| Formula | Space group | System | Functional | Electron work function [eV] | measured |
|---|---|---|---|---|---|
| α-diniobium carbide | Pnma | (101)-oriented surface | r²SCAN | 3.63 | - |
| Fe13Ge2 | C2/m | (010) surface | r²SCAN | 4.70 | - |
| Hf4GaC3 | P63/mmc | (10-12) surface | r²SCAN | 3.58 | - |
| V6Mo5Ir | Immm | (123) surface | r²SCAN | 4.63 | - |
| HoZnIn5 | P4/mmm | (001)-oriented surface | r²SCAN+rVV10 | 4.35 | - |
| Hf4AlP | P4/mcc | (211)-oriented surface | r²SCAN | 4.09 | - |
| CeS | Fm-3m | (100) surface | r²SCAN | 2.15 | CeS (phase not stated): work function 3.66 eV (1500 K, thermionic emission) |
| UAl | Pmma | (101)-oriented surface | r²SCAN | 3.83 | - |
| Zr2RhCu | Fm-3m | (331)-oriented surface | r²SCAN+rVV10 | 3.64 | - |
| Sc2SbTe | P6_3/mmc | (10-12)-oriented surface | r²SCAN | 2.95 | - |
| Li5Mg2Ag5 | C2/m | (31-3)-oriented surface | r²SCAN | 3.77 | - |
| PbTe2 | I4/mcm | (111) surface | r²SCAN+rVV10 | 4.92 | - |
| La2InGe2 | P4/mbm | (201)-oriented surface | r²SCAN+rVV10 | 3.43 | - |
| Sc4GeS2 | Cmcm | (011)-oriented surface | r²SCAN | 2.78 | - |
| PdIn2 | Fm-3m | (111)-oriented surface | r²SCAN | 4.16 | - |
| Hf3O | R-3c | (10-11)-oriented surface | r²SCAN | 3.23 | - |
| ScHf3 | Cmcm | (112)-oriented surface | r²SCAN | 3.54 | - |
| LaInO | P4/nmm | (100)-oriented surface | r²SCAN+rVV10 | 2.44 | - |
| Ti5Ru | C2/m | (40-1) surface | r²SCAN | 3.56 | - |
| ErNiSn | Pnma | (101)-oriented surface, treated as non-magnetic | r²SCAN | 3.34 | - |
| hexagonal close-packed titanium | - | (10-10)-oriented surface | r²SCAN | 3.87 | Ti (P63/mmc): work function 4.3 eV (typical literature value) |
| Zr6C2N | C2/m | (001)-oriented surface | r²SCAN | 4.45 | - |
| TbPt2Cu3 | P6/mmm | (30-31) surface | r²SCAN | 4.05 | - |
| Zr2CSb | P6_3/mmc | (10-12)-oriented surface | r²SCAN | 3.40 | - |